Calculated properties

At the PBEsol on r2SCAN geometries level, an extra V atom in amorphous Ru70Ta30 (relaxed from the largest voids, mean over sites) (remark: not checked against measurements; a learned potential made the glass) shows an insertion energy relative to bulk V of -0.44 eV.